r2SCAN+rVV10 run on Ag2Cu3Rh4 (Imm2) (remark: doubtful: it includes the strain energy of another functional's geometry) finished: excess enthalpy over a mechanical mixture of I4/mmm Rh4Cu5 and I4/mmm Rh4Ag5 = 33.67 meV atom⁻¹